Computed values

With r2SCAN, we obtain for Cs4Cr3Br2Cl10 [Cm] a mass per unit volume of 3.62 g/cm³, an energy relative to the most stable decomposition products of 31 meV per atom and a cohesive energy of the solid of 3.33 eV/atom. With r2SCAN, we obtain for W3MoB4 [Pmm2] a mass per unit volume of 13.87 g/cm³, an energy relative to the most stable decomposition products of 10 meV per atom, a cohesive energy of the solid of 7.19 eV/atom and a Fermi-level density of states of 0.40 per eV per atom. With r2SCAN, we obtain for ZrNbAs [P4/nmm] a mass per unit volume of 7.80 g/cm³, an energy relative to the most stable decomposition products of 66 meV per atom, a cohesive energy of the solid of 5.92 eV/atom and a Fermi-level density of states of 0.55 per eV per atom. Calculations on Li2ZrBr5Cl [Cc] with r2SCAN yield a mass per unit volume of 3.59 g/cm³, an energy relative to the most stable decomposition products of 7 meV per atom and a cohesive energy of the solid of 3.62 eV/atom. Calculations on Cs2WS4 [Ama2] with r2SCAN+rVV10 yield a mass per unit volume of 3.80 g/cm³, an energy relative to the most stable decomposition products of 68 meV per atom and a cohesive energy of the solid of 4.33 eV/atom. With r2SCAN+U+rVV10, we obtain for NiCo(OH)6 [P1] a mass per unit volume of 3.88 g/cm³ and an energy relative to the most stable decomposition products of 44 meV per atom. With PBE, we obtain for Zr2Ir2SnSe [I-42d] a mass per unit volume of 10.18 g/cm³ and a cohesive energy of the solid of 6.28 eV/atom. With r2SCAN+rVV10, we obtain for Fe(OH)2Cl [C2/m] a mass per unit volume of 2.90 g/cm³, an energy relative to the most stable decomposition products of 35 meV per atom and a cohesive energy of the solid of 4.01 eV/atom. Calculations on Hf2MoBe3 [P63/mmc] with r2SCAN yield a mass per unit volume of 9.45 g/cm³, an energy relative to the most stable decomposition products of 177 meV per atom, a cohesive energy of the solid of 5.00 eV/atom and a Fermi-level density of states of 0.45 per eV per atom. With PBE, we obtain for Ti3W5Cu6 [P4mm] a mass per unit volume of 11.80 g/cm³, a cohesive energy of the solid of 5.71 eV/atom and a Fermi-level density of states of 0.47 per eV per atom. With r2SCAN, we obtain for UPdSb2 [P4/nmm] a mass per unit volume of 10.29 g/cm³, an energy relative to the most stable decomposition products of 0 meV per atom, a cohesive energy of the solid of 4.31 eV/atom and a Fermi-level density of states of 0.57 per eV per atom. With r2SCAN+D4, we obtain for AgAuS [P21/m] a mass per unit volume of 8.43 g/cm³ and an energy relative to the most stable decomposition products of 41 meV per atom. As measured, AgAuS (petrovskaite) has a density of 9.44 g/cm³ (X-ray density). Calculations on Al2(CN2)3 [R-3c] with r2SCAN yield a mass per unit volume of 2.47 g/cm³, an energy relative to the most stable decomposition products of 70 meV per atom and a cohesive energy of the solid of 5.87 eV/atom. Calculations on Rb2KAgF6 [I4/m] with r2SCAN yield a mass per unit volume of 3.89 g/cm³, an energy relative to the most stable decomposition products of -29 meV per atom and a cohesive energy of the solid of 3.39 eV/atom. With r2SCAN+rVV10, we obtain for CaSi2P2F2 [P3m1] a mass per unit volume of 2.61 g/cm³, an energy relative to the most stable decomposition products of 80 meV per atom and a cohesive energy of the solid of 4.82 eV/atom. Calculations on ErIrGe [Pnma] with PBE yield a mass per unit volume of 12.90 g/cm³ and a Fermi-level density of states of 0.34 per eV per atom. With r2SCAN, we obtain for Y2Co3 [Cmce] (without spin polarization) a mass per unit volume of 6.96 g/cm³, a cohesive energy of the solid of 4.42 eV/atom and a Fermi-level density of states of 1.287 per eV per atom. With r2SCAN, we obtain for Cs2Fe2Zn4As5 [I4/mmm] a mass per unit volume of 5.45 g/cm³, an energy relative to the most stable decomposition products of 15 meV per atom, a cohesive energy of the solid of 2.77 eV/atom and a Fermi-level density of states of 0.15 per eV per atom. With r2SCAN, we obtain for BaSrZr2O3N2 [P4/nmm] a mass per unit volume of 5.59 g/cm³ and a cohesive energy of the solid of 6.39 eV/atom. With r2SCAN, we obtain for LiYb2Pb [Fm-3m] a mass per unit volume of 8.57 g/cm³, an energy relative to the most stable decomposition products of 35 meV per atom, a cohesive energy of the solid of 2.56 eV/atom and a Fermi-level density of states of 0.84 per eV per atom. With PBE, we obtain for Ta3Ni3OsB [Cmcm] a mass per unit volume of 14.47 g/cm³, an energy relative to the most stable decomposition products of 18 meV per atom, a cohesive energy of the solid of 7.11 eV/atom and a Fermi-level density of states of 0.45 per eV per atom. Calculations on NaAgMoO4 [I212121] with r2SCAN yield a mass per unit volume of 4.09 g/cm³, an energy relative to the most stable decomposition products of 43 meV per atom and a cohesive energy of the solid of 4.72 eV/atom. With r2SCAN, we obtain for Ta2Be3Sb [P63/mmc] a mass per unit volume of 10.57 g/cm³, a cohesive energy of the solid of 5.07 eV/atom and a Fermi-level density of states of 0.27 per eV per atom. Calculations on EuIrSb [Pnma] with r2SCAN yield a mass per unit volume of 11.50 g/cm³, an energy relative to the most stable decomposition products of 3 meV per atom, a cohesive energy of the solid of 4.76 eV/atom and a Fermi-level density of states of 0.84 per eV per atom. With r2SCAN, we obtain for Mg5Ni3Zn2 [Cmcm] a mass per unit volume of 4.39 g/cm³, an energy relative to the most stable decomposition products of 98 meV per atom, a cohesive energy of the solid of 2.64 eV/atom and a Fermi-level density of states of 0.54 per eV per atom. With PBE, we obtain for Sr(OCN)2 [Fdd2] a mass per unit volume of 2.66 g/cm³, an energy relative to the most stable decomposition products of 106 meV per atom and a cohesive energy of the solid of 6.02 eV/atom. Calculations on LiLuGe [P-62m] with r2SCAN yield a mass per unit volume of 7.40 g/cm³, an energy relative to the most stable decomposition products of -84 meV per atom, a cohesive energy of the solid of 4.02 eV/atom and a Fermi-level density of states of 0.05 per eV per atom. Calculations on BaNiSe2 [P4/nmm] with r2SCAN yield a mass per unit volume of 5.84 g/cm³, an energy relative to the most stable decomposition products of 29 meV per atom, a cohesive energy of the solid of 4.27 eV/atom and a Fermi-level density of states of 0.25 per eV per atom. With r2SCAN, we obtain for U4ZrN5 [I4/m] a mass per unit volume of 13.15 g/cm³, an energy relative to the most stable decomposition products of 31 meV per atom and a cohesive energy of the solid of 6.74 eV/atom. Calculations on Na5WO4N [Cmc21] with r2SCAN+rVV10 yield a mass per unit volume of 4.25 g/cm³, an energy relative to the most stable decomposition products of -10 meV per atom and a cohesive energy of the solid of 4.49 eV/atom. Calculations on AgBiTe2 [Fd-3m] (without spin polarization) with r2SCAN yield a mass per unit volume of 8.01 g/cm³ and a cohesive energy of the solid of 2.61 eV/atom. When AgBiTe2 (phase not stated) is measured, the density is 8.14 g/cm³ (X-ray density). Calculations on YCuS2 [R-3m] with PBE yield a mass per unit volume of 3.48 g/cm³ and a cohesive energy of the solid of 4.80 eV/atom.